{"formula": "monoclinic Zn(OH)₂·H₂O", "sg": "P2₁, monoclinic", "xc": "r2SCAN+rVV10", "atomic volume [Å³/atom]": 7.4}